Simulation summary

Crystal; Symmetry; Functional; Result; expt.
Li₃CuO₃; No. 136; r2SCAN+U; theoretical minimum vertical gap between the valence and conduction bands 1.75 eV; -
Cu2ZnSiSe4; Pc; HSE06 hybrid DFT; "theoretical minimum vertical gap between the valence and conduction bands 2.07 eV; theoretical E_gap with SO coupling 1.99 eV"; band gap = 2.22 eV (wurtz-kesterite, direct)